First-principles data

r2SCAN+rVV10 run on bare anatase TiO2(101), etch step *TiCl + HCl(g) → *TiCl-Cl + H (on 1 O) (HCl splitting its H-Cl bond; once the site has reacted with 1 HCl), 1.16 nm² cell (remark: not checked against measurements; other bonds change too; the product isn't quite the equation's) finished: reaction energy from the separated reactants to the product = -1.13 eV
r2SCAN + spin-orbit coupling + Boltzmann transport with a constant mean free path run on CaGaN (P4/nmm), r2SCAN structure (remark: the same calculation in r2SCAN missed its lab check; so anisotropic that a polycrystal's value can lie far from the mean) finished: 295 K Hall concentration (unsigned, from the mean Hall coefficient) = 1.00 ×10²² cm⁻³, carrier Hall mobility normalised to a mean free path of 1 nm at 295 K = 2.46 cm2/V·s
PBEsol ΔSCF on r2SCAN+rVV10 geometries run on Ru(0001), with a quarter layer of O in hcp hollows (2×2), N atom (bonded to 2 C and Si) of intact adsorbed SiH3(NiPr2), coverage 0.99 per nm² (remark: not checked against measurements; at best metastable, as a reacted form is lower; the hole is probably overscreened in this small cell) finished: N 1s binding energy plus the adsorbate-free surface's work function, minus the 1s binding energy of N bonded to 2 C and Si in gaseous SiH₃(NiPr₂) = -0.36 eV
r2SCAN run on osmium (Os) (P6₃/mmc), free-standing (0001) slab, 3.02 nm thick,, 14 monolayers, 300 K, transport along [112̄0], projected onto atomic spheres finished: relative surface-state contribution to the ballistic conductance (states with over 75% weight within 5 Å of the surface) = 13 %
transition-state theory on rev-vdW-DF2//r2SCAN+rVV10 run on bare TiN(100) surface, reaction [C2H5O]* + MoCl5 → Cl* + [C2H5O]MoCl4 at a full inhibitor layer of ethanol (bound by EtOH → C2H5O* + ½ H2; 6.7 per nm²), less one molecule per cell,, 1.78 nm² supercell, gas pressure 10 Pa (remark: not checked against measurements; no saddle was found; the adsorbed product is only the whole precursor, with a bridging ligand; the products lie above the transition state; with estimated vibrations) finished: log10 of net reaction events per site per second at 250 °C, disregarding competing reactions = 3.9, log10 of net reaction events per site per second at 400 °C, disregarding competing reactions = 4.1, log10 of net reaction events per site per second at 550 °C, disregarding competing reactions = 4.0
r2SCAN+rVV10//rev-vdW-DF2 run on the reaction CH2N* → HCN* + H* on Hf/N-terminated HfN(100) (remark: not checked against measurements; the program warned about an electronic state) finished: energy change of the surface reaction, each species adsorbed on its own = -0.42 eV
r2SCAN run on a-In-Zn-O (cation ratio In:Zn = 5:1), O atom (neighbours Zn at 1.99 Å (which has 4 O), In at 2.15 Å (6 O), In at 2.20 Å (5 O), In at 2.31 Å (6 O); 2.74 Å from the defect) at an O vacancy holding two H (charge +1; as two H on metals; the missing O was bonded to 4 In and 1 Zn; nearest metals Zn at 1.9 Å, In at 2.4 Å, In at 2.6 Å, In at 2.8 Å and In at 2.8 Å) (remark: a learned potential made the glass; the structure isn't a minimum in HSE06; this form is never the stable one in HSE06) finished: isotropic component of the ¹⁷O hyperfine tensor = -12.7 MHz, ¹⁷O hyperfine tensor eigenvalue closest to zero = -3.0 MHz, principal ¹⁷O hyperfine coupling constant of intermediate magnitude = -3.1 MHz, largest-magnitude principal value of the ¹⁷O hyperfine tensor = -32.2 MHz
r2SCAN run on F interstitial in amorphous In-Ga-Zn-O (In:Ga:Zn = 3:2:1), fluoride site at q = -1, bond lengths F–In 2.05 Å and F–Zn 2.12 Å, E_F at the CBM, referenced to ½F₂ (remark: a learned potential made the glass; not checked against measurements; one site in one model) finished: defect formation energy E^f[X^q] for q = -1 = -2.67 eV
rev-vdW-DF2//r2SCAN+rVV10 run on AlF₃ (bulk) (R-3c), etch reaction AlF3(s) + 3 Hacac(g) → Al(acac)3(g) + 3 HF(g) (remark: only r2SCAN+rVV10 has a lab check's verdict) finished: overall reaction energy, normalized per atom removed = 1.93 eV
r2SCAN on r2SCAN+rVV10 geometries run on clean (110) surface of tungsten, surface W atom (bonded to 10 W, and to O of the adsorbate; level with the adsorbate-free surface's top heavy atom; one of 2 alike) beside reacted CO2 (split into CO (on W) and O (on W)), surface coverage 0.88 nm⁻² (remark: other products may be lower) finished: net Bader charge of the tungsten atom in the ground state = 0.31 e, Bader charge of W with the core hole (hole charge included) = -0.25 e, highest minus lowest initial-state W 4f7/2 core-level shift (CLS) among like atoms = 0.23 eV
DLPNO-CCSD(T)/CBS//B3LYP-D4 plus ωB97M-V/SMD solvation run on Hf–N bond scission by HF(aq) in the Hf(OH)₃-NH₂ cluster model of an oxidized Hf nitride surface, 3 additional explicit water molecules, 1 M etchant, pathway in which the metal first binds the incoming group (remark: this method missed its lab check; includes the metal's uptake of water; the metal may hold too few waters) finished: Gibbs free energy of the reactant complex relative to the separated reactants at 25 °C = -113.7 kJ mol⁻¹, relative Gibbs energy of TS1 (Hf-F formation, 25 °C, separated reactants taken as zero) = -70.8 kJ mol⁻¹, Gibbs energy with respect to the infinitely separated reactants of the intermediate with the bond intact and a new group other than water coordinated to the metal at 25 °C = -157.8 kJ mol⁻¹, Gibbs free energy change ΔG on going from the separated reactants to the second TS (Hf–N scission) at 25 °C = -98.1 kJ mol⁻¹, product-complex free energy at 25 °C, referenced to the free reactants = -146.7 kJ mol⁻¹
RPBE on r2SCAN geometries run on substitutional Rh on the W site in amorphous Ru₄₆W₂₈N₂₆, mean value over the sites sampled (remark: not checked against measurements; a learned potential made the glass; only 2 sites gave a value) finished: substitutional defect formation energy (bulk Rh and bulk W reservoirs) = 0.86 eV
r2SCAN-D4//ωB97X-D3(BJ) run on gaseous Mo(CO)2(NO), name: dicarbonyl(nitrosyl)molybdenum (remark: not checked against measurements) finished: ionization energy (adiabatic) = 6.90 eV
ωB97M-V//r2SCAN+rVV10 run on bare α-Al2O3(0001), reaction Hf(NEtMe)4 → Hf(NEtMe)3* + NEtMe* (dissociative adsorption), 1.37 nm² cell (remark: not checked against measurements) finished: adsorption energy before reaction, E(adsorbed) − E(separated) = -6.58 eV, reaction energy relative to the separated reactants = -6.07 eV, reaction energy ΔE, separated reactants → product, at the most favorable site found = -6.46 eV
HSE06-D3(BJ)//r2SCAN+rVV10 run on Si(100)-(2×1), with one F on each dimer atom, etch step (*Si)2SiF2 + H2O(g) → (*Si)SiF2(OH) + *SiH (H2O breaking the Si-Si back bond; once the site has reacted with 1 F2), 1.18 nm² cell (remark: r2SCAN+rVV10 missed its lab check on barriers) finished: ΔE‡ relative to the adsorbed reactants = 1.02 eV, transition state energy E_TS referenced to the free reactants = 0.57 eV, backward barrier = 1.45 eV
r2SCAN run on amorphous InGaZnO4, In atom (neighbours O at 2.09, 2.14 and 2.17 Å; H at 2.25 Å; nearest metal Zn at 2.79 Å; 1.63 Å from the defect) with the most spin in its sphere at an O vacancy holding one H (charge 0; as H on metal; the missing O was bonded to 1 In and 3 Zn; nearest metals In at 1.6 Å, Zn at 2.2 Å, Zn at 2.3 Å, Zn at 3.0 Å and In at 3.2 Å) (remark: not checked against measurements; a learned potential made the glass; it may ionize in a larger cell; this method's Ga and In couplings were 30 to 70% too small in two measured radicals; the isotropic part lacks core polarization; this form is never the stable one in HSE06) finished: Fermi contact term for ¹¹⁵In = 4147 MHz, principal hyperfine parameter A_ii of ¹¹⁵In (smallest in magnitude) = 4079 MHz, ¹¹⁵In hyperfine coupling tensor principal component (intermediate in magnitude) = 4085 MHz, largest-magnitude principal value of the ¹¹⁵In hyperfine tensor = 4278 MHz